DFT results

Compound & Space group & Case & Method & Result & measured \\
\hline
monoclinic Fe2 Ni1 Pt3 & C2/m, No. 12 & - & DFT (PBEsol) & density 15.76 g/cm³; mean distance to the nearest neighbour 2.620 Å; lattice constant a 8.236 Å; lattice constant b 3.810 Å; lattice constant c 5.281 Å; β of the conventional cell 106.1 ° & - \\
monoclinic N1 S1 & P2$_{1}$/c, No. 14 & at 6 GPa & HSE06+D3 & density 2.766 g/cm³; mean distance to the nearest neighbour 1.618 Å; shortest distance from S to its first shell of neighbours 1.618 Å; longest distance from S to its first shell of neighbours 1.624 Å; change in volume -24.09 % & N1 S1 (P21/c) at ambient pressure: density 2.22 g/cm³ (288 K) \\
Rb4Pd2AsP3 & Pm & - & DFT (r2SCAN) & density 4.071 g/cm³; mean distance to the nearest neighbour 2.752 Å; lattice constant a 6.650 Å; lattice constant b 6.079 Å; lattice constant c 7.982 Å; β of the conventional cell 114.0 ° & - \\
K2CdSiS4 & C2 & - & DFT (r2SCAN) & density 2.739 g/cm³; mean distance to the nearest neighbour 2.460 Å; lattice constant a 10.07 Å; lattice constant b 8.302 Å; lattice constant c 7.119 Å; β of the conventional cell 135.0 ° & - \\
tetragonal Ca1 O2 Sr1 & P4/nmm, No. 129 & 4 + 4 superlattice & DFT (r2SCAN) & density 4.229 g/cm³; mean distance to the nearest neighbour 2.421 Å; lattice constant a 3.546 Å; lattice constant c 19.95 Å; mean distance from Sr to its 6 nearest neighbours 2.541 Å; mean distance from Ca to its 6 nearest neighbours 2.464 Å & - \\
triclinic Ag2 Au2 Br3 Cl5 & P1, No. 1 & - & r²SCAN+D3(BJ) & density 5.556 g/cm³; mean distance to the nearest neighbour 2.412 Å; lattice constant a 4.113 Å; lattice constant b 6.661 Å; lattice constant c 11.91 Å; mean distance from Cl to its nearest neighbour 2.316 Å & - \\
monoclinic La6 S2 Sb3 Se1 & C2/m, No. 12 & - & DFT (r2SCAN) & density 5.952 g/cm³; mean distance to the nearest neighbour 3.115 Å; lattice constant a 14.07 Å; lattice constant b 6.301 Å; lattice constant c 8.897 Å; β of the conventional cell 108.3 ° & - \\
tetragonal Au2 Ba1 Ge2 & I4/mmm, No. 139 & - & DFT (PBEsol) & density 10.14 g/cm³; mean distance to the nearest neighbour 2.803 Å; lattice constant a 4.598 Å; lattice constant c 10.48 Å; mean distance from the Au site to its 4 nearest neighbours 2.646 Å & - \\
tetragonal Ge2 Hf1 V2 Zr1 & P4mm, No. 99 & - & DFT (r2SCAN) & density 8.605 g/cm³; mean distance to the nearest neighbour 2.637 Å; mean distance from Hf to its 5 nearest neighbours 2.764 Å; mean distance from Zr to its 5 nearest neighbours 2.765 Å & - \\
CdHg2ZnTeS3 & Cm & - & DFT (r2SCAN) & density 6.329 g/cm³; mean distance to the nearest neighbour 2.492 Å; lattice constant a 14.17 Å; lattice constant b 4.177 Å; lattice constant c 7.226 Å; β of the conventional cell 99.96 ° & - \\
monoclinic As2 Ga1 In1 & Cm, No. 8 & - & DFT (r2SCAN) & density 5.453 g/cm³; mean distance to the nearest neighbour 2.499 Å; lattice constant a 7.188 Å; lattice constant b 12.45 Å; lattice constant c 6.826 Å; β of the conventional cell 90.01 ° & - \\
monoclinic Pb2 S2 Se1 Sn2 Te1 & Pm, No. 6 & - & r²SCAN+rVV10 & density 6.711 g/cm³; mean distance to the nearest neighbour 2.760 Å; lattice constant a 4.647 Å; lattice constant b 4.189 Å; lattice constant c 11.73 Å; β of the conventional cell 90.48 ° & - \\
Sn2Se & P63/mmc & - & DFT (r2SCAN) & density 6.605 g/cm³; mean distance to the nearest neighbour 2.957 Å; lattice constant a 3.770 Å; lattice constant c 12.93 Å; mean distance from the Sn site to its 3 nearest neighbours 2.957 Å & - \\
orthorhombic Hg5 S4 Se1 & Imm2, No. 44 & - & DFT (r2SCAN) & density 7.526 g/cm³; mean distance to the nearest neighbour 2.571 Å; lattice constant a 4.226 Å; lattice constant b 21.14 Å; lattice constant c 5.977 Å; mean distance from the Hg site to its 4 nearest neighbours 2.590 Å & - \\
Zn4S2SeTe & R3m & - & DFT (PBEsol) & density 6.120 g/cm³; mean distance to the nearest neighbour 2.564 Å; lattice constant a 3.669 Å; lattice constant c 37.17 Å; mean distance from the Zn site to its 6 nearest neighbours 2.630 Å & - \\
AgPdSn & Imm2 & - & DFT (PBEsol) & density 10.46 g/cm³; mean distance to the nearest neighbour 2.811 Å; lattice constant a 3.482 Å; lattice constant b 3.514 Å; lattice constant c 8.645 Å; mean distance from the Pd site to its 12 nearest neighbours 2.962 Å & - \\
tetragonal Al1 Au6 Ta1 & P4/mmm, No. 123 & - & DFT (r2SCAN) & density 16.59 g/cm³; mean distance to the nearest neighbour 2.839 Å; lattice constant a 4.869 Å; lattice constant c 5.866 Å; mean distance from the Au site to its 12 nearest neighbours 2.958 Å & - \\
Sr2BiI & R-3m & - & DFT (r2SCAN) & density 5.129 g/cm³; mean distance to the nearest neighbour 3.385 Å; lattice constant a 4.919 Å; lattice constant c 23.69 Å; mean distance from the Sr site to its 6 nearest neighbours 3.467 Å & - \\
monoclinic Bi2 S3 & P2$_{1}$/c, No. 14 & - & r²SCAN+D3(BJ) & density 6.716 g/cm³; mean distance to the nearest neighbour 2.622 Å; lattice constant a 3.943 Å; lattice constant b 9.709 Å; lattice constant c 13.86 Å; β of the conventional cell 106.5 ° & Bi2 S3 (Pnma): density 6.7 g/cm³ \\
monoclinic Mg2 O10 Ti1 Zr3 & Cm, No. 8 & - & hybrid DFT (HSE06) & density 4.275 g/cm³; mean distance to the nearest neighbour 1.976 Å; lattice constant a 10.19 Å; lattice constant b 3.918 Å; lattice constant c 10.32 Å; β of the conventional cell 91.15 ° & - \\
CaAg2SiSe2S2 & C2 & - & hybrid DFT (HSE06) & density 4.509 g/cm³; mean distance to the nearest neighbour 2.365 Å; lattice constant a 10.18 Å; lattice constant b 7.247 Å; lattice constant c 6.915 Å; β of the conventional cell 133.0 ° & - \\
trigonal Cr1 N1 Zr2 & P-3m1, No. 164 & - & DFT (PBEsol) & density 6.807 g/cm³; mean distance to the nearest neighbour 2.402 Å; lattice constant a 3.160 Å; lattice constant c 14.01 Å; mean distance from the Zr site to its 3 nearest neighbours 2.258 Å & - \\
tetragonal Au5 Cu1 & P4/mmm, No. 123 & - & DFT (r2SCAN) & density 17.55 g/cm³; mean distance to the nearest neighbour 2.780 Å; lattice constant a 2.881 Å; lattice constant c 11.95 Å; mean distance from the Au site to its 12 nearest neighbours 2.885 Å & - \\
trigonal B1 Mo2 & P-31m, No. 162 & - & DFT (r2SCAN) & density 8.590 g/cm³; mean distance to the nearest neighbour 2.152 Å; lattice constant a 5.328 Å; lattice constant c 4.781 Å; mean distance from B to its 6 nearest neighbours 2.155 Å & B1 Mo2 (I4/mcm): density 9.3 g/cm³ \\